Computed values

Calculations on C15 ZrZn2 (Fd-3m) with r²SCAN+rVV10//rev-vdW-DF2 (remark: not checked against measurements) yield a ΔfG at T = 200 °C within the harmonic approximation of -0.364 eV atom⁻¹, a ΔfG at T = 300 °C within the harmonic approximation of -0.358 eV atom⁻¹ and a ΔfG at T = 400 °C within the harmonic approximation of -0.352 eV atom⁻¹.

With r²SCAN with a full core hole, we obtain for an O atom (of a hydroxyl; neighbours Ga at 1.88 Å (which has 4 O), Zn at 2.09 Å (5 O), Zn at 2.25 Å (5 O); H at 0.974 Å; 0.97 Å from the defect) at interstitial H (charge +1; as a hydroxyl; nearest metals Ga at 2.4 Å, Zn at 2.5 Å, Zn at 2.7 Å, Zn at 2.8 Å and Ga at 3.0 Å) in InGaZnO4 (amorphous) (broadening width 1 eV, energies corrected to reproduce the experimental peak in ZnO) (remark: such values missed their lab check; a learned potential made the glass) an O K-edge onset energy (σ = 0.25 Mb) of 534.18 eV, an O K-edge absorption centroid position in the 528–548 eV window of 539.49 eV, a location of the 1st of 2 maxima in the O K-edge absorption cross-section of 536.9 eV and an O K-edge photoabsorption peak location (no. 2 of 2) of 540.2 eV.

Calculations on the surface reaction CNC(CH2)NC(ads) → CH2CNC(ads) + CN(ads) on Ru(0001) at an initial CN coverage of 3.9 nm⁻² (supercell area of 1.02 nm²) with rev-vdW-DF2 (remark: not checked against measurements; the layer rearranges into a higher form than its reference, and a lower one may exist) yield a reaction energy relative to isolated adsorbed species, without coadsorbate interactions of 0.66 eV.

Calculations on the reaction O-H* + ZnMe2 → O-ZnMe* + CH4 (first ligand exchange) on OH-covered wurtzite ZnO(0001) with 5.6 bridging OH groups per nm² (1.08 nm² supercell) with r²SCAN+rVV10 (remark: the polar slab has an unscreened field; the saddle covers only a later part of the step) yield a Bader net atomic charge on the reacting O atom, transition state of -1.25 e, a Bader net atomic charge on the reacting H atom, transition state of 0.44 e, a Bader net atomic charge on the reacting Zn atom, transition state of 1.04 e and a Bader net atomic charge on the reacting C atom, transition state of -0.38 e.

Calculations on a regular O atom near the interface of amorphous HfO2 on amorphous InGaZnO4 (3.3 Å into the amorphous HfO2 from interface 2, total charge +1, reaction: O-H → H on another O, sought towards the channel's middle) with HISS (remark: one path at one site in one model; the reactants have a lower arrangement; not checked against measurements) yield an activation energy of the forward reaction of 0.12 eV.

Calculations on the gas-phase dissociative ionization e⁻ + Ti(OEt)3 → Ti(OEt)2 + OEt⁺ (rearranged) + 2 e⁻ with r²SCAN-D4//ωB97X-D3(BJ) (remark: not checked against measurements) yield a thermodynamic energy threshold E_thr at 0 K of 10.99 eV.

With r²SCAN+rVV10, we obtain for the reaction Hf(NMe2)4 → C8H23HfN4* + H* (by C-H scission; Hf(NMe2)4 = tetrakis(dimethylamido)hafnium) at a full inhibitor layer of bis(dimethylamino)dimethylsilane (bound by SiMe2(NMe2)2 → SiC6H17N2* + ½ H2; 2.0 per nm²), less one molecule per cell, on bare Mo(110) (1.54 nm² cell) (remark: not checked against measurements; an unconfirmed saddle; the inhibitors move aside, over an unknown barrier) an apparent activation energy relative to the separated reactants of -0.85 eV, a barrier height measured from the adsorbed state of 0.58 eV and a shift of the transition-state energy by the inhibitor, inhibited less uninhibited surface, each at its best site of 2.40 eV.

With PBEsol ΔSCF on r²SCAN+rVV10 geometries, we obtain for a C atom (bonded to 3 H and C; one of 2 alike) of gaseous propane (C3H8) (isolated molecule) a binding energy Eb of the carbon 1s level with respect to the vacuum level on a scale anchored to one measured peak of 290.56 eV and an EB(C 1s) − EB(C 1s of C bonded to 4 H in gas-phase CH4) of -0.28 eV.

Calculations on the reaction TiCl4(NH3)(g) + e⁻ → TiCl3(NH3)⁻(g) + Cl(g) with B2GP-PLYP-D3(BJ)//ωB97X-D3(BJ) (remark: not checked against measurements) yield a thermodynamic energy threshold E_thr at 0 K of 2.00 eV.

Calculations on the removal of one surface atom as PCl3(g) on initially bare InP(110), after adsorbing 2.7 Cl per nm² (1.47 nm² cell) with HSE06//r²SCAN+rVV10 (remark: not checked against measurements; a rebuilt layer, which a real surface needn't reach; an upper bound) yield an E_rem, lowest value among the sites found, any ligands sourced from the surface of 3.91 eV.

Calculations on an O atom (bonded to 2 In and 1 Ga; 3.05 Å from the defect) at an O vacancy (charge +2; the missing O was bonded to 2 In and 2 Zn; nearest metals Zn at 2.1 Å, In at 2.4 Å, In at 2.5 Å, Zn at 2.5 Å and In at 3.2 Å) in amorphous In-Ga-Zn oxide (In:Ga:Zn = 3:1:2) with DFT (r2SCAN) (remark: such values missed their lab check; a learned potential made the glass) yield a ¹⁷O quadrupolar coupling constant C_Q of 4.45 MHz and a quadrupolar asymmetry parameter ηQ of 0.27.

With DFT (r2SCAN), we obtain for a Ga atom (neighbours O at 1.80, 1.85 and 1.90 Å; H at 1.58 Å; nearest metal Ga at 3.08 Å; 1.58 Å from the defect) at an O vacancy holding one H (charge +1; as H on metal; the missing O was bonded to 3 Ga; nearest metals Ga at 1.8 Å, Ga at 2.0 Å, Ga at 2.0 Å, Zn at 3.2 Å and Ga at 3.4 Å) in amorphous ternary oxide containing gallium and zinc in a mole ratio of 5 to 1 (remark: not checked against measurements; a learned potential made the glass; includes a lasting rearrangement of the glass; without the cell's charged background, about 0.2 eV higher per unit of positive charge; with the core hole its sign may differ) a ΔEB(Ga 1s, initial state) with respect to the pristine-film Ga average of 0.08 eV and an initial-state Ga 1s core-level binding energy shift relative to the same atom in the defect-free structure of 0.10 eV.

With DFT (r2SCAN), we obtain for an In atom (neighbours O at 2.02, 2.09, 2.21, 2.30, 2.32 and 2.34 Å; nearest metal Ga at 3.04 Å; 2.71 Å from the defect) at interstitial H (charge +1; as a hydroxyl; nearest metals In at 2.3 Å, In at 2.6 Å, In at 2.7 Å, In at 2.7 Å and Ga at 3.0 Å) in In-Ga-Zn oxide (amorphous, 2:2:1 metal atomic ratio) (remark: not checked against measurements; a learned potential made the glass; includes a lasting rearrangement of the glass; without the cell's charged background, about 0.2 eV higher per unit of positive charge; with the core hole its sign may differ) a ΔEB(In 1s, initial state) with respect to the pristine-film In average of 0.09 eV and an initial-state In 1s core-level binding energy shift relative to the same atom in the defect-free structure of 0.35 eV.

With RPBE//r²SCAN+rVV10, we obtain for the etch step (*O)3SiF + H2O(g) → (*O)2SiF(OH) + *OH (H2O breaking the Si-O back bond) on amorphous SiO2 with 4.1 OH per nm² (at a site where one Si atom starts bonded to F at 1.58, O at 1.60, O at 1.61, O at 1.64 Å, 1.45 nm² cell) (remark: not checked against measurements; one patch of a glass that a learned potential made; one site of one small amorphous model; the reference surface relaxed to a lower form; the surface is metastable, as it has a lower form) an E_ads before reaction (negative = bound) of -0.28 eV, an energy change from the separated reactants to the product of -1.29 eV and a ΔE_rxn (separated reactants → product, most favourable site found) of -1.39 eV.

Calculations on an O vacancy in amorphous Ga-Zn oxide (Ga:Zn = 1:5) (150-atom sample no. 1) with DFT (r2SCAN) (remark: a learned potential made the glass; not checked against measurements) yield a mean energy over all O sites relative to the most stable form found, charge +2, each only locally relaxed of 1.63 eV and a spread (standard deviation) of the site energies over all O sites in charge state +2, each locally relaxed of 0.58 eV.

Calculations on H3PO4-mediated Si–O bond hydrolysis in Si(OSiH3)3–OH (SiO2 cluster model) in water (explicit solvation by 3 further H2O, 1 mol dm⁻³ etchant, by an associative mechanism) with r²SCAN-D4/SMD//B3LYP-D4 (remark: this method missed its lab check; the change with temperature is unreliable) yield a log10 of the pseudo-first-order Eyring rate constant per bond in s⁻¹ at 80 °C and 1 mol/L etchant of 1.1 and a log10 of the pseudo-first-order Eyring rate constant per bond in s⁻¹ at 160 °C and 1 mol/L etchant of 1.1.